| Compound | Symmetry | System | Theory | Vacuum work function [eV] |
|---|---|---|---|---|
| Au<sub>4</sub>NiY<sub>5</sub>(110) surface | P4/mmm | t<sub>film</sub> = 9.9 Å | LDA | 2.86 |
| NbHf<sub>3</sub>CN<sub>2</sub>(010) surface | Imm2 | t<sub>film</sub> = 6.8 Å | PBEsol | 3.11 |
| Ir<sub>2</sub>ZrSi | - | (001) slab, ~10 Å thick, indexed on the ordered crystal's axes | PBEsol | 4.59 |
| CuCo<sub>2</sub>Zr<sub>3</sub>(110) surface | P4/mmm | t<sub>film</sub> = 4.5 Å | r2SCAN | 3.72 |